First-principles data

Sc3InS6 (R3), Sb dopant on a S site (Sb_S) (site 2 of 2), substituted fraction x = 1/24 / HSE06 / lattice constant a: 6.535 Å / lattice constant c: 17.60 Å / mean distance from the doped site to its 4 nearest neighbours: 2.852 Å / change in volume per atom: 1.876 %
Ca2PdZn4Si3 (P-4m2), Au dopant on a Zn site (Au_Zn) (site 3 of 3), substituted fraction x = 1/12 / r2SCAN / lattice constant a: 4.122 Å / lattice constant c: 10.58 Å / mean distance from the doped site to its 5 nearest neighbours: 2.645 Å / change in volume per atom: 1.401 %
Sn5Ge7 (P2), Si substituting for Ge (site 4 of 4), 1 in 14 / r2SCAN / lattice constant a: 6.048 Å / lattice constant b: 6.058 Å / lattice constant c: 9.524 Å / mean distance from the doped site to its 4 nearest neighbours: 2.531 Å / change in volume per atom: -0.581 %
MgSc2Zn (Fm-3m), Li dopant on a Zn site (Li_Zn), substituted fraction x = 1/8 / r2SCAN / lattice constant a: 6.935 Å / mean distance from the doped site to its 8 nearest neighbours: 3.046 Å / change in volume per atom: 1.207 %
MgLaSn (P63/mmc) / PBEsol / lattice constant a: 4.860 Å / lattice constant c: 16.00 Å
Ti3Mo2Rh (P4/mmm) / r2SCAN / lattice constant a: 3.122 Å / lattice constant c: 9.470 Å / density: 7.887 g/cm³ / mean distance to the nearest neighbour: 2.712 Å / mean distance from Mo to its 8 nearest neighbours: 2.715 Å
InTe (Fm-3m), Fe dopant on an In site (Fe_In), substituted fraction x = 1/16 / r2SCAN (remark: doubtful: the run may have ended in a false, metastable or unconverged electronic or spin state) / lattice constant a: 6.196 Å / mean distance from the doped site to its 6 nearest neighbours: 2.870 Å / change in volume per atom: -1.507 %
Bi2AsS2 (C2/m) / HSE06 / lattice constant a: 10.95 Å / lattice constant b: 4.060 Å / lattice constant c: 12.84 Å / β of the conventional cell: 113.0 °
BiSeI (Pnma), Te substituting for I, 1 in 8 / r2SCAN / lattice constant a: 8.985 Å / lattice constant b: 4.272 Å / lattice constant c: 10.90 Å / mean distance from the doped site to its 2 nearest neighbours: 3.130 Å / change in volume per atom: -0.466 %
CoPt4Ni (P4/mmm) / PBEsol / lattice constant a: 2.709 Å / lattice constant c: 11.14 Å / density: 18.24 g/cm³ / mean distance to the nearest neighbour: 2.594 Å / shortest distance between two atoms: 2.588 Å
Pb4SSe2Te (R3m) / r2SCAN / lattice constant a: 4.396 Å / lattice constant c: 43.01 Å
Cd7ZnSeTe7 (R3m) / r2SCAN / lattice constant a: 4.558 Å / lattice constant c: 89.56 Å